compound & symmetry & functional & volume per atom [Å^3/atom] \\
\hline
CsKAl₂Pb₂ & P4mm & AM05 & 35.1 \\